DFT results

N-vacancy defect near the interface between Al2SiO5 and GaN(0001), 6.1 Å into the GaN from interface 2 (N-face (000-1) GaN against Al2SiO5), site bonded to 4 Ga | HSE (remark: one site in one model; this method missed its lab check) | defect effective U parameter centered on charge state +1: 2.63 eV | defect effective U parameter centered on charge state 0: -0.18 eV